Simulation summary

When MgTiSCl3 in Pc, #7 is calculated with r2SCAN+U+rVV10, the ΔH_f is -1.88 eV per atom.